[PET-OMat-S (machine-learned potential)] RuNi3Si4 [Pm]: lowest ω_opt(Γ) (< 0 if imaginary) = 137.9 1/cm